First-principles data

Formula; Symmetry; System; Theory; Remark; Ionization energy [eV]
(11-20) CsSrSbBr6 surface; No. 149; 11.4 Å thick film; DFT (PBEsol); doubtful: the cells may differ in a second way, such as a distortion that only some of them made, so their differences needn't come from the stated change; 6.44
InNiF6; R-3; (10-10) surface, 4.4 Å film; hybrid DFT (HSE06); doubtful: this k-mesh is coarse for a metal; 11.06